Within LDA, CaZrIr6Si4 [P6/mmm] is found to have a density of states within about 0.4 eV of the Fermi level of 0.360 states/eV per atom.